| compound | case | method | remark | result |
|---|---|---|---|---|
| FeSi-type PtAl | geometry optimized at the r²SCAN level | r2SCAN + spin-orbit coupling + Boltzmann transport with a constant mean free path | the same calculation in r2SCAN missed its lab check | ordinary Hall coefficient R0 in the weak-field limit at 295 K (negative for electron-like carriers) 18.9 ×10⁻¹⁰ m³/C |
| a free-standing (100) film of 2 cation layers cut from body-centred tetragonal (P42/mnm) GaN | indexed on a 5.5 × 5.5 × 3.2 Å cell, bare | r2SCAN+rVV10 | this method missed its lab check | expansion (+) or contraction (−) of the 1–2 cation layer spacing relative to bulk (numbering starts at the outermost layer, both faces averaged) -9.6 % |